Computed values

Crystal, Symmetry, Case, Theory, Remark, Result
nickel manganese oxide NiMn2O6, #12, -, r²SCAN+U+rVV10, -, net magnetic moment of the monolayer 6 μB per formula unit; layer thickness d (between outermost atomic centres) 1.90 Å; relaxation strain of the exfoliated layer -0.2 %; bulk layer spacing d 4.40 Å; shortest interlayer contact 2.97 Å
Rb2Li2SiO4, #2, "Si on the Li site (SiLi), Wyckoff site 2i, x = 0.43, y = 0.19, z = 0.44", r²SCAN with HSE06 band edges, further charges may be stable, "ZPL of the conduction-band-to-defect transition (initial charge state +3) 3.08 eV; lattice reorganization energy λ (e⁻ capture, initial q = +3) 2.04 eV; average phonon energy for electron capture in charge state +3 25 meV; lower limit of the Huang-Rhys parameter for electron capture at q = +3 81.0; classical barrier for electron capture by multiphonon emission at a center of charge +3 0.13 eV; emission peak energy for radiative electron capture in charge state +3 1.04 eV"